At the r²SCAN level, the Si(2p) photoemission peak of MnP-type PdSi (reference: silicon, in space group 227) shows a BE relative to E<sub>F</sub> of 99.74 eV, a core-electron binding energy shift (ΔCEBE) of 0.95 eV, an initial-state core-level shift of 1.49 eV and a final-state screening contribution to the chemical shift of -0.54 eV.
According to r²SCAN+U, perovskite InCrO<sub>3</sub> has a one-dimensional rms displacement of In atoms at 298 K of 0.068 angstrom, a one-dimensional rms displacement of Cr atoms at 298 K of 0.054 angstrom and a one-dimensional rms displacement of O atoms at 298 K of 0.076 angstrom.
According to r²SCAN+rVV10 and r²SCAN, HgZnSe2 in Pmn21 has an average ion-clamped dielectric constant of 9.09.
At the r²SCAN level, α-PbO2-type TiO<sub>2</sub> shows a one-dimensional rms displacement of Ti atoms at 298 K of 0.067 angstrom and a one-dimensional rms displacement of O atoms at 298 K of 0.071 angstrom.